Simulation summary

The reaction HfCl4 → HfCl3* + Cl* at a full inhibitor layer of butanethiol (bound by BuSH + OH* → C4H9S* + H2O; 5.6 per nm²) on native copper oxide modeled as Cu2O(100) with 5.6 bridging OH nm⁻² (1.43 nm² supercell, gas pressure 10 Pa) was studied in transition-state theory on optB88-vdW//r2SCAN+rVV10 (remark: not checked against measurements; from a constrained structure, not a true saddle; with estimated vibrations), where its decadic logarithm of the rate coefficient in s⁻¹ for reaction out of the adsorbed state at 250 °C equals -28.3.